Calculated properties

PdSeO3, freestanding sheet by r²SCAN -> ionization potential 5.1 eV
(110) Li2BrI surface [I-42d], 6.4 Å thick film by GGA-PBEsol -> surface energy 0.2 J/m2